First-principles data

1. ionizing collision of an electron with a free WCl3Br2 molecule producing WCl2Br2 + Cl⁺ + 2e: CCSD(T)//ωB97X-D3(BJ) (remark: not checked against measurements; some of this molecule's thresholds have a large triples correction) thermodynamic threshold energy at 0 K 15.58 eV